First-principles data

HSE06 predicts that Y on Al's site next to a vacancy of N in wurtzite AlN (P63mc) (charge -1, spin 1, about Cs symmetry, nucleus: Al with 4 N at 1.86 to 1.90 Å, 5.32 Å from the atom with the most spin, mean of 2 alike) (remark: the ground state is unsure; the isotropic part lacks core polarization) has a principal ²⁷Al hyperfine coupling of smallest magnitude of 14.2 MHz, an intermediate-magnitude principal value of the ²⁷Al hyperfine tensor of 14.4 MHz and a principal ²⁷Al hyperfine coupling of largest magnitude of 17.3 MHz.